Calculated properties

am-InGaZnO4, O atom (bonded to 1 In, 1 Ga and 2 Zn; 2.65 Å from the defect) at an O vacancy (charge 0; the missing O was bonded to 1 In, 1 Ga and 2 Zn; nearest metals In at 1.7 Å, Ga at 1.7 Å, Zn at 2.4 Å, Zn at 2.8 Å and In at 3.6 Å) | LAK on r²SCAN geometries (remark: such values missed their lab check; a learned potential made the glass; the sign means little, as η is near 1) | ¹⁷O C_Q -2.76 MHz